DFT results

We ran r²SCAN on Y2Ir4CuGe3 [P-4m2] and found that its Y 4d orbital occupancy per atom is 2.0, its yttrium 4d band centre (filled states only, Fermi level at zero) is -2.97 eV, its Ir 5d orbital occupancy per atom is 8.2, its iridium 5d band centre (filled states only, Fermi level at zero) is -3.09 eV, its Cu 3d orbital occupancy per atom is 9.7 and its copper 3d band centre (filled states only, Fermi level at zero) is -3.10 eV.

When Ga3CuSr [I4mm] is calculated with r²SCAN, the plasma energy is 6.11 eV, the root-mean-square Fermi velocity is 9.26 ×10⁵ m/s, the electrical resistivity times electron MFP is 12.4 ×10⁻¹⁶ Ω m², the plasma frequency along the direction where it is lowest is 5.60 eV, the plasma frequency along the direction where it is highest is 6.34 eV and the product of resistivity and electron mean free path along the most favourable axis is 11.3 ×10⁻¹⁶ Ω m².

We ran r²SCAN on Sn2Pd5 [Cccm] and found that its principal component of the electric field gradient at the tin site is -9.16 ×10²¹ V/m² and its Sn quadrupolar asymmetry parameter η_Q is 0.38.

When Sc2RhPt [Fm-3m] is calculated with r²SCAN, the spectral reflectance R(λ) at 450 nm is 27 %, the spectral reflectance R(λ) at 550 nm is 42 %, the spectral reflectance R(λ) at 633 nm is 63 % and the spectral reflectance R(λ) at 650 nm is 65 %.

We ran r2SCAN+rVV10 on UZr2Se6 [P-31m] and found that its average Bader charge of U is 1.96 e, its average Bader charge of Zr is 2.03 e and its average Bader charge of Se is -1.00 e.

We ran r²SCAN on Ga3AgPd4La2 [P-4m2] and found that its plasma energy is 4.49 eV, its root-mean-square Fermi velocity is 5.27 ×10⁵ m/s, its electrical resistivity times electron MFP is 13.5 ×10⁻¹⁶ Ω m², its plasma frequency along the direction where it is lowest is 3.48 eV, its plasma frequency along the direction where it is highest is 4.91 eV and its product of resistivity and electron mean free path along the most favourable axis is 11.0 ×10⁻¹⁶ Ω m².

We ran r²SCAN on Al8Zn3Ca3 [Immm] and found that its DOS at the Fermi level is 0.33 per eV per atom.

We ran r²SCAN on Ca3CrN4 [Pmn21] (remark: elastically unstable) and found that its density is 3.06 g/cm³.